vdW-DF2 run on ScMnGe (P4/nmm), (100) slab, 9.5 Å thick (remark: doubtful: it includes the strain energy of another functional's geometry) finished: surface energy = 1.46 J/m²
r2SCAN+D3(BJ)-ATM run on TaRu₃ (P6₃/mmc), (0001) slab, 4.3 Å thick finished: surface energy = 2.65 J/m²
r2SCAN+SOC run on Nb3WMo6 (P21/m), (100) surface, 15.0 Å film (remark: doubtful: it includes the strain energy of another functional's geometry) finished: surface energy = 3.21 J/m²
HSE run on CsLaSTe (R3m), (112̄0) slab, 4.5 Å thick finished: surface energy = 0.31 J/m²
HSE12s run on NiZn₂Al₆ (P6̄2m), (101̄0) slab, 17.9 Å thick (remark: doubtful: it includes the strain energy of another functional's geometry) finished: surface energy = 0.83 J/m²
optB86b-vdW run on MgNi₂In (P6₃/mmc), (101̄0) slab, 11.1 Å thick (remark: doubtful: it includes the strain energy of another functional's geometry) finished: surface energy = 1.83 J/m²
r²SCAN run on MoMnIrSi (F4̄3m), (110) slab, 4.2 Å thick (remark: doubtful) finished: surface energy = 2.14 J/m²
r2SCAN+D3(BJ)-ATM run on SrRhAuGa₂ (P4/nmm), (110) slab, 6.5 Å thick finished: surface energy = 1.27 J/m²
optPBE-vdW run on Y₃Pt₂Si₃ (Cmcm), (110) slab, 7.8 Å thick (remark: doubtful: it includes the strain energy of another functional's geometry) finished: surface energy = 1.76 J/m²
r²SCAN run on Na5Cl4Br (C2/m), (110) surface, 15.1 Å film finished: surface energy = 0.44 J/m²
r²SCAN run on α-OsP₄, (010) slab, 14.0 Å thick finished: surface energy = 1.62 J/m²
r²SCAN run on BaZnAl₃ (I4̄m2), (100) slab, 6.7 Å thick finished: surface energy = 0.89 J/m²
r²SCAN run on ordered Hf₀.₇₅Ti₀.₂₅P (P3m1), (112̄0) slab, 7.2 Å thick finished: surface energy = 1.79 J/m²
PET-MAD-S 1.6+D3(BJ) (machine-learned potential) run on Ca₂MgPAs (Cmc2₁), (010) slab, 7.9 Å thick finished: surface energy = 1.10 J/m²
PET-OMat-S (machine-learned potential) run on VWSn (I4/mmm), (101) slab, 6.2 Å thick finished: surface energy = 1.94 J/m²
HSE run on VO₂ (P1̄), (010) slab, 5.0 Å thick (remark: doubtful: it includes the strain energy of another functional's geometry) finished: surface energy = 0.46 J/m²